{"formula": "trigonal CsGeSbI6", "sg": "P312", "xc": "SevenNet-0 (machine-learned potential)", "C44 [GPa]": 3.35, "Poisson's ratio (Voigt–Reuss–Hill average)": 0.315, "aggregate compressional wave velocity V_P [km s⁻¹]": 1.696, "polycrystalline shear wave velocity [km s⁻¹]": 0.881, "elastic Debye temperature θ_D [K]": 78.34}
{"formula": "orthorhombic In4NAs3", "sg": "Amm2", "xc": "SevenNet-0 (machine-learned potential)", "min. optical phonon freq. at Γ (imag. as negative) [cm⁻¹]": 34.94}
{"formula": "rhombohedral ordered Ge0.9Si0.1", "sg": "R3m", "xc": "DFT-LDA", "B_0 [GPa]": 76}
{"formula": "Cs2BiOF5", "sg": "I4mm", "xc": "r2SCAN+D3(BJ)-ATM", "min. optical phonon freq. at Γ (imag. as negative) [cm⁻¹]": 48.90, "mean clamped-ion dielectric constant": 2.255, "polarization-averaged long-wavelength refractive index": 1.502, "n_e − n_o": 0.034}
{"formula": "gamma-TaNO", "case": "+1.2% (100) biaxial strain", "xc": "r2SCAN meta-GGA", "min. optical phonon freq. at Γ (imag. as negative) [cm⁻¹]": 67.44, "mean clamped-ion dielectric constant": 6.744, "polarization-averaged long-wavelength refractive index": 2.597}
{"formula": "orthorhombic Nb3VNi8", "sg": "Immm", "xc": "rVV10", "remark": "doubtful: it includes the strain energy of another functional's geometry", "mixing energy relative to NbNi2 and VNi2 in the I4/mmm structure [meV/atom]": 10.46}
{"formula": "Sr2HgO3", "sg": "I4/mmm", "xc": "HSE06 hybrid DFT", "formation energy per atom [eV/atom]": -1.93}
{"formula": "monoclinic Hf3TaSe6Te2", "sg": "P2/m", "xc": "HSE06 hybrid DFT", "density of states N(E) averaged over approximately E_F ± 0.4 eV [states/eV per atom]": 0.238}
{"formula": "SnGeSi", "sg": "P3m1", "xc": "r2SCAN meta-GGA", "V/N [Å^3/atom]": 25.7}
{"formula": "cubic LaYInAl", "sg": "F-43m", "case": "constrained to the LaYInZn lattice", "xc": "rev-vdW-DF2", "min. optical phonon freq. at Γ (imag. as negative) [cm⁻¹]": 123.3}
{"formula": "orthorhombic CaLaIrNi", "sg": "Amm2", "xc": "PBEsol+DMFT", "max. long-lived d moment (PM state) [μB]": 0.099, "maximum short-time (τ = 0) d-shell moment [μB]": 0.981, "mass enhancement m*/m": 1.214}
{"formula": "orthorhombic Hf2ZrVN4", "sg": "Pmm2", "xc": "PET-MAD-S 1.6 (machine-learned potential)", "remark": "without LO-TO splitting", "top zone-centre optical mode [cm⁻¹]": 669}